Calculated properties

According to Tersoff (force field), β-tridymite silica (uniaxial [1-100] strain of -3%) has a total energy per atom referenced to zero strain of 3.993 meV per atom and a uniaxial stress (+ tensile, − compressive) of -2.345 GPa.
According to SevenNet-0 (machine-learned potential), KCuO (P6<sub>3</sub>/mmc) (remark: without LO-TO splitting) has an ω<sub>max</sub>(Γ) of 202 1/cm.
According to r²SCAN, Cu<sub>2</sub>Br<sub>3</sub> (R-3c) has a density of electronic states g(E) within roughly 0.2 eV on either side of the Fermi level of 0.581 states/eV per atom, a spin polarization near the Fermi level of -87.51 % and a largest on-site spin moment of 0.306 μ_B.
According to PET-OMat-S (machine-learned potential), hcp gold ((11-20) plane strained biaxially by -0.8%) has a lowest zone-center optical phonon frequency (negative if imaginary) of 42.86 1/cm.
According to PBE+D3(BJ), graphane (CH) (P-3m1) (under +4.5% shear between [11-20] and [1-100]) has a theoretical smallest valence-to-conduction band gap at the same k-point of 3.531 eV.
According to PBE, KAg2NbS4 (I-42m) (remark: doubtful) has a direction-averaged hole mass m<sub>h</sub> (harmonic mean) of 0.557 m0.
At the PBE+D3(BJ) level, Bi<sub>2</sub>Sb<sub>2</sub>SeTe<sub>5</sub> (R3m) shows an average volume per atom of 31.6 A^3/atom.
At the PBEsol level, Rb<sub>2</sub>Pd<sub>3</sub>Se<sub>4</sub> (Fddd) (under biaxial strain of +1.5% in the (001) plane, other dimensions fixed) shows a total energy per atom referenced to zero strain of 2.505 meV per atom and a mean in-plane stress σ<sub>∥</sub> (positive = tensile) of 1.029 GPa.
At the PBE level, LaYAlScO<sub>6</sub> (R3) (remark: without LO-TO splitting) shows an ω<sub>max</sub>(Γ) of 594 1/cm.
At the GW (G0W0 from PBEsol) level, InGa<sub>3</sub>Se<sub>2</sub>S<sub>2</sub> (P3m1) (at 4 gigapascals) shows a theoretical band gap of 1.63 eV.
At the SevenNet-0 (machine-learned potential) level, HfTaCrN<sub>3</sub> (Imm2) shows a Voigt–Reuss–Hill shear modulus of 31.81 GPa, an aggregate Young's modulus Y (VRH) of 91.83 GPa, a Voigt-Reuss-Hill Poisson ratio ν<sub>VRH</sub> of 0.444, a polycrystalline longitudinal sound velocity of 5.159 km s⁻¹, a transverse wave speed c<sub>T</sub> in a polycrystalline solid of 1.642 km s⁻¹ and a θ<sub>D</sub> from elastic constants of 253.1 K.
At the r²SCAN+rVV10 level, CdSnSe<sub>2</sub> (P-6m2) (at 6 gigapascals) shows a density of electronic states g(E) within roughly 0.2 eV on either side of the Fermi level of 0.448 states/eV per atom.
According to PET-MAD-S 1.6 (machine-learned potential), GaInSb<sub>2</sub> (P3m1) (remark: without LO-TO splitting) has an ω<sub>max</sub>(Γ) of 204 1/cm.
At the optB88-vdW level, indium oxide (Pnma) (remark: doubtful: it includes the strain energy of another functional's geometry) shows a relative energy vs. the Ia-3 polymorph of 208.3 meV per atom.
At the PET-OMat-S (machine-learned potential) level, PbSbO3 (Pm-3m) shows an average volume per atom of 14.9 A^3/atom.
According to r²SCAN, WTiS3Se (P3m1) has a density of electronic states g(E) within roughly 0.2 eV on either side of the Fermi level of 0.262 states/eV per atom.